Computed values

Ag3 Au1 Se1 Te1 [R3, rhombohedral] by r2SCAN → ω_max(Γ) of the simulation cell 208.6 cm⁻¹, Ag₃AuSe₂–Ag₃AuTe₂ mixing energy (R32 endmembers as reference) -1.710 meV/atom